At the B3LYP-D4/C-PCM with no outer waters level, [CuF2]⁻(aq) (linear, singlet) shows a ZPVE of 7.8 kJ mol⁻¹, a ν_sym(Cu–ligand) in the harmonic approximation of 438 cm^-1 and a CN of Cu of 2.
At the B3LYP-D4/C-PCM with no outer waters level, [HfF6]2- (solvent: water) (octahedral, singlet) shows a ZPVE of 25.3 kJ mol⁻¹, a ν_sym(Hf–ligand) in the harmonic approximation of 547 cm^-1 and a CN of Hf of 6.
At the B3LYP-D4/C-PCM with no outer waters level, the aqueous C9H6NO⁻ ion (singlet; ligand, in any protonation state: 8-hydroxyquinolinate) shows a ZPVE of 333.5 kJ mol⁻¹.
According to B3LYP-D4/C-PCM with no outer waters, [BiF5]2- (solvent: water) (distorted square pyramidal, singlet) has a ZPVE of 15.6 kJ mol⁻¹ and a CN of Bi of 5.
According to B3LYP-D4/C-PCM with no outer waters, [TiOCl4]2- (solvent: water) (square pyramidal, singlet) has a ZPVE of 19.1 kJ mol⁻¹ and a CN of Ti of 5.
According to B3LYP-D4/C-PCM with no outer waters, [VF7]2- (solvent: water) (pentagonal bipyramidal, singlet) has a ZPVE of 38.4 kJ mol⁻¹, a ν_sym(V–ligand) in the harmonic approximation of 588 cm^-1 and a CN of V of 7.
According to B3LYP-D4/C-PCM with no outer waters, the doubly charged C2O4 anion in the aqueous phase (singlet; ligand, in any protonation state: oxalate) has a ZPVE of 61.3 kJ mol⁻¹.
According to B3LYP-D4/C-PCM with no outer waters, the doubly charged C2H2O3 anion in the aqueous phase (singlet; ligand, in any protonation state: glycolate) has a ZPVE of 106.6 kJ mol⁻¹.
According to B3LYP-D4/C-PCM with no outer waters, aqueous [MoCl6]²⁻ (octahedral, triplet) (remark: a species may have a lower form) has a ZPVE of 16.1 kJ mol⁻¹, a ν_sym(Mo–ligand) in the harmonic approximation of 312 cm^-1 and a CN of Mo of 6.
At the B3LYP-D4/C-PCM with no outer waters level, the aqueous [ZrF7]³⁻ ion (capped octahedral, singlet) shows a ZPVE of 29.9 kJ mol⁻¹, a ν_sym(Zr–ligand) in the harmonic approximation of 493 cm^-1 and a CN of Zr of 7.
At the B3LYP-D4/C-PCM with no outer waters level, aqueous C2H2N3⁻ (singlet; ligand, in any protonation state: 1,2,3-triazole) shows a ZPVE of 119.5 kJ mol⁻¹.
At the B3LYP-D4/C-PCM with no outer waters level, aqueous [TiF7]³⁻ (pentagonal bipyramidal, singlet) shows a ZPVE of 32.8 kJ mol⁻¹, a ν_sym(Ti–ligand) in the harmonic approximation of 515 cm^-1 and a CN of Ti of 7.
According to B3LYP-D4/C-PCM with no outer waters, [NbOF5]2- (solvent: water) (octahedral, singlet) has a ZPVE of 30.6 kJ mol⁻¹ and a CN of Nb of 6.
According to B3LYP-D4/C-PCM with no outer waters, water-solvated C3H3NS (singlet; ligand, in any protonation state: thiazole) has a ZPVE of 144.3 kJ mol⁻¹.